Simulation summary

compound	symmetry	functional	ωp [eV]	RMS Fermi velocity [×10⁵ m/s]	ρ0 × λ [×10⁻¹⁶ Ω m²]	ħω_p,min [eV]	largest intraband plasma frequency [eV]	resistivity–mean free path product along the best axis [×10⁻¹⁶ Ω m²]
NiFe5Si2	P-4m2, No. 115	r²SCAN	5.53	4.68	9.57	5.34	5.63	9.54
SrPtCu2	R3m	r²SCAN	4.93	7.35	15.5	3.44	5.53	12.6